DFT results

Formula & Symmetry & System & Method & Computed band gap [eV] \\
\hline
Ru4Au5 & I4/mmm & - & HSE06 & 0.0 \\
Cu2Ag3PdSn2 & Pm & - & BLYP & 0.0 \\
SrZnAsF & P4/nmm & (100) surface, 4.1 Å film & r²SCAN & 1.3 \\
CaLaS2 & - & (110)-cut slab, ~12 Å thick ({100} of the parent cubic lattice), outermost Ca replaced by Mg & HSE06 & 0.0 \\